Computed values

We ran GGA-PBEsol on Fe₃NiB₂ (space group Fmm2, no. 42) (-3% [001] uniaxial strain) and found that its density of states within about 0.2 eV of the Fermi level is 0.762 states/eV per atom, its spin polarisation near the Fermi level is -22.90 %, its largest spin moment on one atom is 1.990 μB and its uniaxial stress, positive in tension is -10.40 GPa.

We ran GGA-PBEsol on Si₅C₃Ge₂ (space group R3m, no. 160) and found that its density of states within about 0.2 eV of the Fermi level is 0.211 states/eV per atom.